Calculated properties

## the gas-phase reaction Hf(CH3)2Cp2 + Si(NH2)4 → Hf(CH3)(NH2)Cp2 + Si(CH3)(NH2)3, second reactant: a molecular model of an amino group; surface modeled: silicon nitride
ωB97M-V//ωB97X-D3(BJ) results
remark: another of the model's groups binds in the highest saddle, which may lie too low
Eckart transmission coefficient for the highest-energy transition state at 100 °C: 1
Eckart transmission coefficient for the highest-energy transition state at 200 °C: 1
Eckart transmission coefficient for the highest-energy transition state at 300 °C: 1
Eckart transmission coefficient for the highest-energy transition state at 400 °C: 1